First-principles data

formula  space group  case  functional  remark  result
hexagonal Au₂GaZn  #194  at p = 2.5 GPa  DFT (PBEsol)  -  volume 17 Å³/atom
hexagonal AuMgP  #194  -  DFT (PBEsol)  -  volume 18 Å³/atom
orthorhombic CdGa₂MgNi₄  #65  -  HSE06 hybrid DFT  -  computed band gap 0.0 eV
Ba2IrAu  R3m  -2.4% biaxial strain in the (0001) plane  DFT-LDA  -  computed band gap 0.0 eV
tetragonal CaHgSr₄  #123  -  PET-OMAD-S (machine-learned potential)  -  lowest optical phonon at the zone centre (negative if imaginary) 35.32 cm⁻¹
tetragonal HgMg₄Pt₃  #123  -  vdW-DF-cx  doubtful: it includes the strain energy of another functional's geometry  energy of formation -0.7 eV/atom
triclinic CoIrO₈Sb₂  #2  biaxial ε∥ = -1.5%, (010) plane  DFT (PBEsol)  -  volume 11 Å³/atom
Cu2YMnSe4  I-42m  -  r2SCAN meta-GGA  -  net moment 0.5 μB/atom